Computed values

the reaction MoH2Cp2* → MoH2(cyclo[CCHCHCHCH])(Cp)* + H* on Mo(321) precovered with 1.8 (Cp) per nm², 1.67 nm² cell | optB88-vdW//rev-vdW-DF2 (remark: the same calculation in rev-vdW-DF2 missed its lab check on clean surfaces' barriers; any barrier to entering the layer is left out) | transition-state energy relative to the gas-phase reactant -2.42 eV
NH₃* → NH₂* + H* on Rh(211) at a MeCp precoverage of 1.7 nm⁻², 1.78 nm² cell | rev-vdW-DF2 (remark: this method missed its lab check on clean surfaces' barriers; the layer has a lower arrangement that the search missed; any barrier to entering the layer is left out) | transition-state energy relative to the gas-phase reactant -0.03 eV
RuF₅(ads) → RuF₄(ads) + F(ads) on Ru(0001) at a Si precoverage of 11.8 nm⁻², 1.02 nm² cell | r2SCAN+rVV10//rev-vdW-DF2 (remark: the same calculation in rev-vdW-DF2 missed its lab check on clean surfaces' barriers; the layer has a lower arrangement that the search missed; an earlier saddle may be higher; a reactant or product has no intact minimum; further bonds break past the saddle) | transition-state energy relative to the gas-phase reactant -5.47 eV
reaction Ir(MeCp)(chd)* → Ir(MeCp)* + chd* on Ir(111) precovered with 5.6 CO per nm², 1.61 nm² cell, chd: 1,3-cyclohexadiene | rev-vdW-DF2 (remark: this method missed its lab check on clean surfaces' barriers; any barrier to entering the layer is left out; DFT didn't follow the whole path) | transition-state energy relative to the gas-phase reactant -0.20 eV
SiHCl₃* → SiHCl₂* + Cl* over Si-terminated tetragonal WSi₂(112) in the presence of 9.6 CO per nm², 1.24 nm² cell | RPBE//rev-vdW-DF2 (remark: the layer has a lower arrangement that the search missed; the surface itself rearranges; counts from the reactant's rearranged layer; the top may be too high, as its layer is in a higher form than the reactant's; the search may have missed a lower arrangement of the layer; may include a further rebuilding of the surface; the layer is metastable) | transition-state energy relative to the gas-phase reactant 2.42 eV
decomposition of Co(CO)₃(NO)* to Co(CO)₂(NO)* + CO* on Cl-covered Co/Si-terminated CoSi(100) at 6.8 Cl/nm², 1.17 nm² cell | r2SCAN+rVV10//rev-vdW-DF2 (remark: the same calculation in rev-vdW-DF2 missed its lab check on clean surfaces' barriers; the surface itself rearranges; the layer rearranges into a higher form than its reference, and a lower one may exist; the slab's lower magnetic state isn't used) | transition-state energy relative to the gas-phase reactant -0.64 eV